DFT results

cubic gallium monoarsenide, silicon on the arsenic site neighboring silicon on the arsenic site (SiAs–SiAs), charge -1, spin 1/2, about C2v symmetry, nucleus: As with 4 Ga at 2.45 to 2.49 Å, 4.01 Å from the atom with the most spin, mean of 2 alike by PBEsol on HSE06 geometries (remark: probably depends on the cell's size; the isotropic part lacks core polarization; in a test radical the isotropic part was over 25% off the all-electron value) -> Fermi contact hyperfine constant of ⁷⁵As 15.3 MHz, ⁷⁵As dipolar hyperfine coupling A_dip (A∥ = A_iso + 2A_dip) 15.4 MHz